At the r2SCAN level, an Al interstitial in ordered Mg0.25Zn0.75Se (P-43m) (an ordered alloy) (remark: the guest may have taken a host atom's site) shows an Al–Zn nearest-neighbour bond length for charge +1 of 2.42 Å.

According to rev-vdW-DF2, Si2H6 on Ni/Si-terminated NiSi(111) with 1.7 preadsorbed CH2CHCH2 per nm² (1.16 nm² cell) (remark: this method missed its lab check on clean surfaces; an adsorbed state may be short-lived; it may split as it lands) has an adsorbate binding energy (negative = attractive) of -0.48 eV.

At the ωB97M-V//ωB97X-D3(BJ) level, the gas-phase ion-pair formation e⁻ + MnCp(CO)2(N2) → MnCp(CO)(N2)⁻ + CO⁺ + e⁻ (remark: not checked against measurements; the double hybrid and the other functionals disagree; spin-contaminated) shows a thermochemical threshold E_th(0 K) of 15.07 eV.

According to rev-vdW-DF2, the reaction Mo((CH3)3CN)2(N(CH3)2)2(NH3)* → Mo((CH3)3CN)2(N(CH3)2)2(NH2)* + H* on Mo/N-terminated β-Mo2N(001) (remark: this method puts whole depositions too far uphill; the program warned about an electronic state) has a ΔE of reaction with adsorbates at infinite separation of 0.04 eV.

At the RPBE ΔSCF on r2SCAN+rVV10 geometries level, a surface Ti atom (bonded to 8 Si, and to N and Zr of the adsorbate; 0.2 Å above the adsorbate-free surface's top heavy atom) beside reacted ZrCp(NMe2)3 (split into C9H17N2Zr (on Si and Ti) and C2H6N (on Ti)) on clean (001) face of TiSi2 in the C54 structure (coverage 0.64 per nm²) (remark: its lab check passed, but had no case like this; the thin slab distorts; the surface is metastable, as it has a lower form; other products may be lower) shows a Ti 2p3/2 chemical shift referenced to the substrate's own Ti 2p3/2 line of 0.85 eV.

According to rev-vdW-DF2, the reaction SiH3CH3* → SiH2CH3* + H* on Si-terminated IrSi(011) (axes b < a < c) precovered with 4.4 PF3 per nm² (1.57 nm² cell) has a TS Si···H distance (bond cleavage) of 1.59 Å, a magnitude of the imaginary vibrational wavenumber at the saddle point, slab kept rigid of 45 cm^-1, a Q_ads^TS (Bader, net) of 0.14 e and a change in forward activation energy on including zero-point energy of 0.00 eV.

According to rev-vdW-DF2, the band of the symmetric C-H stretch of CH2 bonded to C and Si (one mode per cell) at the reacting site before the step O-H* + O-Si(nPr)Cl2* → (O)2Si(nPr)Cl* + HCl (earlier: Si(nPr)Cl3 binds at O-H and loses Cl as HCl) on a-SiO2 (4.1 OH/nm²) (1.5 nm² cell) (remark: not checked against measurements; one small patch, and a learned potential made the glass) has an out-of-plane IR intensity per cell of 0.0 km/mol.

According to RPBE//r2SCAN+rVV10, the reaction Si2H5* + H* → SiH2* + SiH4(g) (elimination from an adsorbed fragment; the group's SiH3 leaves with the other site's H) at two bonded surface atoms (Ge-Si2H5 and Ge-H) on otherwise H-covered Ge(110) (1.36 nm² cell) (remark: not checked against measurements) has an energy of reaction to the separated products, best of the sites examined of 1.21 eV.

According to rev-vdW-DF2 on r2SCAN+rVV10 geometries, one N2 molecule in a-Sc2O3 (at one cell's lowest site, centred 1.81 Å from the nearest atom of the undisturbed glass, closest contact N to Sc 2.25 Å) (remark: not checked against measurements; a learned potential made the glass; bonds of the glass change; for the intact gas, which may also react with the glass) has a gas insertion energy E_ins (w.r.t. the free gas, negative for binding) of 2.18 eV.

According to PBEsol, a C interstitial in monoclinic Ga2O3 (charge +4) (remark: rough, as a distortion around the defect is nearly unstable) has a minimum principal value of the onsite force-constant tensor Φ_ii of the carbon atom of 18.7 eV/Å², an on-site force constant of C along the intermediate principal axis of 56.5 eV/Å² and an on-site force constant of C along the stiffest direction of 78.6 eV/Å².

According to r2SCAN+rVV10, antipolar orthorhombic (Pbca) Hf0.5Zr0.5O2 with Al on 12.5% of the cation sites and compensating vacancies on 3.12% of the O sites (clamped to the polar phase's (111) plane at +2% biaxial strain, in its own lowest orientation, one quasi-random Hf14Zr14Al4O62 cell) (remark: not checked against measurements) has a short lattice constant of the pseudocubic cell of 5.010 Å, a length of the middle pseudocubic axis of 5.097 Å and a longest pseudocubic lattice constant of 5.228 Å.

According to B3LYP-D4/C-PCM, the first TS of HF2⁻ cleaving the Si–N bond of Si(CH3)(NH2)2–NHSiH3, a SiCN cluster, with NH4⁺ present, in aqueous solution (3 further explicit waters, etchant at 1 mol/L, its parts already together, associative path; at this point: Si-F forms) has a length of the Si–N bond to the leaving group of 1.718 Å, an abs(ν_imag) of 117 cm^-1, an interatomic distance r(Si-F) for the developing bond of 2.262 Å and an angle θ between the incipient bond and the bond to the leaving group (LG) of 78 °.

According to rev-vdW-DF2, Co(0001): H2O2* → 2 OH* (remark: not checked against measurements) has a ΔE of reaction with adsorbates at infinite separation of -4.02 eV.

According to r2SCAN, an O atom (neighbours Zn at 1.94 Å (which has 4 O), Zn at 1.94 Å (4 O), In at 2.06 Å (5 O)) in amorphous In-Zn-O with In:Zn = 1:5 (defect-free, quenched sample 6) (remark: not checked against measurements; a learned potential made the glass) has an initial-state contribution to the O 1s binding energy shift from the average over O atoms in the defect-free film of -0.25 eV.

According to rev-vdW-DF2, CH3N(CH3)CHC(CH3)O adsorbed on the Al/Cu-terminated (001) surface of η2-CuAl, indexed with b < c < a (remark: this method missed its lab check) has a formation energy relative to CH4(g), H2O(g), NH3(g) and H2(g) of 3.07 eV.

According to rev-vdW-DF2, the reaction Hf(NH3)Cl3* → HfCl3* + NH3* on Hf/N-terminated HfN(100) (remark: this method puts whole depositions too far uphill) has a ΔE of reaction with adsorbates at infinite separation of 0.16 eV.

At the HSE06 level, C on N's site next to P on Si's site in Si2N2O (Cmc21) (in its lowest form at each charge) (remark: not checked against measurements) shows a lowest principal value of the force dipole tensor at defect charge q = 0 (positive when it dilates the crystal) of -4.2 eV, a median of the three elastic dipole tensor eigenvalues for the defect with charge 0 (positive when the crystal tends to expand) of -0.3 eV and a P_1 in the 0 charge state (elastic dipole principal values ordered P_1 ≥ P_2 ≥ P_3, positive for dilatation of the crystal) of 1.4 eV.

At the B2GP-PLYP-D3(BJ)//ωB97X-D3(BJ) level, ion-pair dissociation of gaseous NbCl5(thf) by electron impact into NbCl4(thf)⁺ and Cl⁻ (thf: tetrahydrofuran) (remark: not checked against measurements) shows a thermochemical threshold E_th(0 K) of 6.46 eV.

At the r2SCAN level, the oxygen vacancy with an added nitrogen atom near the interface of monoclinic HfO2(001) deposited on amorphous SiO2 (0.8 Å into the monoclinic HfO2 from interface 2) (remark: one site in one model; a lower state of another sort isn't counted; not checked against measurements) shows a binding energy (positive if bound) relative to a free N atom (Fermi level at mid-gap of monoclinic HfO2) of 4.69 eV.

At the r2SCAN+rVV10//rev-vdW-DF2 level, adsorbed CH3O on Mo(110) with preadsorbed I at 6.2 atoms/nm² (1.12 nm² cell) (remark: the same calculation in rev-vdW-DF2 missed its lab check on clean surfaces) shows a formation energy E_f with respect to gaseous CH4, H2O and H2 of -0.12 eV and an E_ads − E_ads(clean surface), positive if weaker of 0.45 eV.

At the r2SCAN level, the metal with the most spin at an O vacancy holding one H (charge 0; with one electron trapped on metals) in amorphous Ga-Zn-O with Ga:Zn = 1:2 (remark: not checked against measurements; a learned potential made the glass; the isotropic part lacks core polarization; such forms are almost never the stable ones; some sites may ionize in a larger cell; some sites aren't minima in HSE06) shows a mean signed A_iso of ⁶⁷Zn over 8 sites where that is Zn of 449 MHz, a lowest isotropic hyperfine constant a_iso for ⁶⁷Zn of 8 sites where that is Zn of 299 MHz, an isotropic ⁶⁷Zn hyperfine coupling, highest of 8 sites where that is Zn of 697 MHz and a ⁶⁷Zn isotropic hyperfine constant a_iso, 1σ over 8 sites where that metal is Zn of 169 MHz.

At the rev-vdW-DF2 level, CH2 adsorbed on Ru(0001) precovered with 9.8 CO per nm² (1.02 nm² cell) (remark: this method missed its lab check on clean surfaces) shows a formation energy w.r.t. CH4(g) + H2(g) of 0.56 eV and an E_ads − E_ads(clean surface), positive if weaker of 0.16 eV.

According to r2SCAN, an O atom (bonded to 2 In, 1 Ga and 1 Zn; 3.93 Å from the defect) at an O vacancy holding one H (charge -1; as H on metal; the missing O was bonded to 1 In and 2 Zn; nearest metals Zn at 1.6 Å, Zn at 1.8 Å, In at 1.8 Å, Zn at 2.8 Å and In at 2.9 Å) in amorphous In-Ga-Zn-O (In:Ga:Zn = 1:1:4) (remark: such values missed their lab check; a learned potential made the glass; metals trap two of the electrons, and in HSE06 such forms are almost never as stable as charge +1) has a ¹⁷O C_Q of -2.41 MHz and a quadrupolar asymmetry parameter η_Q of 0.53.

At the DD-PBE0 on HSE06 geometries level, Al on Ti's site next to F on O's site in rutile TiO2 (P42/mnm) (charge +1, spin 1/2, about C1 symmetry, nucleus: O with 3 Ti at 1.93 to 1.98 Å, 2.74 Å from the atom with the most spin, mean of 2 alike) shows a ¹⁷O isotropic hyperfine coupling constant of -2.85 MHz, an anisotropic part b of the ¹⁷O hyperfine interaction (A∥ = a_iso + 2b) of -4.13 MHz, a nuclear quadrupole coupling constant of ¹⁷O of 1.37 MHz and a net spin within the atom's Voronoi cell of 0.023 electrons.

At the ωB97M-V//r2SCAN+rVV10 level, WF6 adsorbed on hydroxylated α-Al2O3(1-102), with 4.1 terminal OH and 4.1 bridging OH per nm² (coverage 0.82 per nm², intact) (remark: not checked against measurements; a bond of the surface opens) shows an electronic adsorption energy ΔE_ads, exothermic negative of -2.68 eV.

At the harmonic transition-state theory on optB88-vdW//rev-vdW-DF2 level, the reaction HCOOH* → HCOO* + H* on Ir(111) precovered with 2.5 Me-amd per nm² (1.61 nm² cell, Me-amd: N,N'-dimethylacetamidinate) (remark: the same calculation in rev-vdW-DF2 missed its lab check on clean surfaces' barriers; the barrier may be too high, as the path starts above the reactants' lowest state) shows a log10 k_f(200 °C) in s⁻¹ of 8.2, a log10 k_f(300 °C) in s⁻¹ of 8.8, a log10 k_f(400 °C) in s⁻¹ of 9.1 and a log10 of the site-normalized backward rate constant in s⁻¹ at unit coverages, 300 °C of 6.2.

According to RPBE+D4, F diffusion along the coincidence interface of Rh(111) with two sheets of graphene (matched at 13:16 surface cells, rotated by 13.9°, graphene strained by -1.6% and -1.6%) (remark: the same calculation in r2SCAN missed its lab check; an idealized interface; its electronic state is unsure; its dispersion energy is unsure) has a barrier to interstitial diffusion of F along [-101] of 0.45 eV and a barrier to interstitial diffusion of F along [1-21] of 0.45 eV.

At the HSE06 level, complex of one oxygen vacancy and 2 hydrogen atoms near the a-ZrO2/a-SiO2 interface (0.3 Å into the amorphous ZrO2 from interface 1) (remark: one site in one model) shows a total spin moment in charge state 0 of 0.00 Bohr magnetons.

At the r2SCAN level, an O atom (neighbours Zn at 2.00 Å (which has 4 O), In at 2.05 Å (3 O), In at 2.18 Å (6 O), In at 2.26 Å (6 O); 3.74 Å from the defect) at an O vacancy holding one H (charge 0; as H on metal; the missing O was bonded to 2 In and 1 Zn; nearest metals Zn at 1.9 Å, In at 2.1 Å, In at 2.9 Å, In at 3.2 Å and In at 3.4 Å) in amorphous In-Zn-O with In:Zn = 1:1 (remark: a learned potential made the glass; it may ionize in a larger cell; this form is never the stable one in HSE06) shows a s contribution to the local spin moment in the PAW sphere of 0.004 electrons and a l = 1 projected spin population in the atom's PAW augmentation sphere of 0.041 electrons.

According to ωB97M-V/SMD//B3LYP-D4 with 12 explicit outer waters, [Ce(C6H6O7)(H2O)5]²⁺ in aqueous solution (square antiprismatic, singlet, ligand bound by 1 alcohol O and 2 carboxyl O, protonated at carboxyl O ×2; ligand, in any protonation state: citrate) has a net IAO charge on the outer-sphere waters of 0.54 e.

According to r2SCAN+rVV10, the reaction Co* + 2 F* + 2 Al(CH3)3(g) → Co vacancy + Co(CH3)2(g) + 2 AlF(CH3)2(g) at a top Co atom (originally bonded to 5 F) on (110) CoF2 surface (1.25 nm² cell) (remark: this method missed its lab check on which materials etch) has a ΔE_rxn per atom removed (overall reaction) of 3.10 eV.

According to r2SCAN on HSE06 geometries, Te replacing P paired with a vacant P site in zinc-blende GaP (F-43m) (charge +1, spin 1/2, about C1 symmetry, nucleus: Te with 4 Ga at 2.62 to 2.89 Å, part of the defect, 4.24 Å from the atom with the most spin) (remark: this charge is never the stable one) has a net spin within the atom's Voronoi cell of 0.012 electrons.